Calculations on zinc impurity at the (20-21)[1-210] symmetric tilt boundary in hexagonal close-packed ruthenium (substitutional at a Ru site 1.3 Å from the GB plane, one solute per 0.72 nm²) with r²SCAN (remark: this method missed its lab check) yield an E_seg relative to a substitutional site in bulk Ru (negative if bound) of -0.48 eV.